Mo [Im-3m], Ni-C pair (Ni on Mo's site and interstitial C), 108-site supercell, 1.83 Å apart, sharing 4 host neighbours, C beside 5 Mo by DFT-r2SCAN → d_min(C-Mo) 2.06 Å